| compound | symmetry | case | theory | remark | result |
|---|---|---|---|---|---|
| α-quartz silica | P3_221 | (H_{i}–Hf_{Si}) defect complex, total spin moment of 0 μB in the +1 charge state and 1 μB in the 0 charge state | r²SCAN | one charge is never the lowest (negative U) | mass-weighted displacement ΔQ between the charge states (+1/0) 4.59 amu^½ Å; largest displacement of an atom between the charge states (+1/0) 0.34 Å |
| beta-silicon nitride | - | Pt_{Si}, total spin moment of 1 μB in the +1 charge state and 0 μB in the 0 charge state | HSE | - | mass-weighted displacement ΔQ between the charge states (+1/0) 1.50 amu^½ Å; largest displacement of an atom between the charge states (+1/0) 0.09 Å |
| HfO2 | Pca21 | Lu on Hf's site, net spin 1 μB at charge 0 and 0 μB at charge -1 | HISS | the same atoms are lower as another defect | mass-weighted displacement ΔQ between the charge states (0/-1) 3.51 amu^½ Å; largest displacement of an atom between the charge states (0/-1) 0.16 Å |
| IGZO | P2/m | S_{O}, ordered-cation cell, O site, neighbours 1 Ga + 3 In, d_avg = 2.15 Å, M = 0 μB (q = +6), M = 1 μB (q = +5), metastable at q = +6 | HISS | it has rearranged away from the named sites; the same atoms are lower as another defect; one charge is never the lowest (negative U); an unsure charge correction | mass-weighted displacement ΔQ between the charge states (+6/+5) 6.35 amu^½ Å; largest displacement of an atom between the charge states (+6/+5) 0.52 Å |
| hexagonal lanthana | P-3m1 | Mn_{La}, total spin moment of 1 μB in the +3 charge state and 2 μB in the +2 charge state | r²SCAN | the spin is unsure; may be a broken-symmetry spin state; one charge would lose its carrier to a band | mass-weighted displacement ΔQ between the charge states (+3/+2) 2.35 amu^½ Å; largest displacement of an atom between the charge states (+3/+2) 0.20 Å |
| β-gallium(III) oxide | C2/m | As_{O}, O site, CN = 3 (Ga), d_avg = 1.91 Å, M = 1 μB (q = +2), 0 μB (q = +1), metastable at q = +1 | r²SCAN | one charge is never the lowest (negative U) | mass-weighted displacement ΔQ between the charge states (+2/+1) 2.80 amu^½ Å; largest displacement of an atom between the charge states (+2/+1) 0.15 Å |
| wurtzite GaN | P63mc | interstitial Mo, net spin 2 μB at charge +2 and 1 μB at charge +1 | HSE | - | mass-weighted displacement ΔQ between the charge states (+2/+1) 5.25 amu^½ Å; largest displacement of an atom between the charge states (+2/+1) 0.48 Å |
| 4H-SiC | P63mc | interstitial Ta, net spin 1 μB at charge +2 and 0 μB at charge +1 | DD-r2SCAN | - | mass-weighted displacement ΔQ between the charge states (+2/+1) 1.33 amu^½ Å; largest displacement of an atom between the charge states (+2/+1) 0.09 Å |
| α-Al2O3 | R-3c | S on O's site, net spin 0 μB at charge +4 and 1 μB at charge +3 | DD-r2SCAN | it has rearranged away from the named sites; one charge is never the lowest (negative U); an unsure charge correction | mass-weighted displacement ΔQ between the charge states (+4/+3) 3.18 amu^½ Å; largest displacement of an atom between the charge states (+4/+3) 0.37 Å |
| interstitial H near the interface of HfO2/SiO2 on Si(110) | - | 1.7 Å into the amorphous SiO2 from interface 4, the lower (110) face of Si against SiO2, bonded to 1 O at charge +1, bonded to 2 Hf at charge -1 | HSE | one site in one model; its depth differs with its charge; this method missed its lab check; includes rebonding | mass-weighted displacement ΔQ between the charge states (+1/-1) 10.4 amu^½ Å |
| an O vacancy near the interface of monoclinic HfO2(001) on amorphous SiO2 | - | 6.2 Å into the amorphous SiO2 from interface 1, at a site bonded to 2 Si | HSE | one site in one model; includes a wider rearrangement of the stack; not converged with the cell's size; this method missed its lab check; includes rebonding | mass-weighted displacement ΔQ between the charge states (+2/0) 18.7 amu^½ Å |
| diamond cubic silicon | Fd-3m | Ir_{i}, total spin moment of 1 μB in the 0 charge state and 0 μB in the -1 charge state | r²SCAN | - | mass-weighted displacement ΔQ between the charge states (0/-1) 3.91 amu^½ Å; largest displacement of an atom between the charge states (0/-1) 0.25 Å |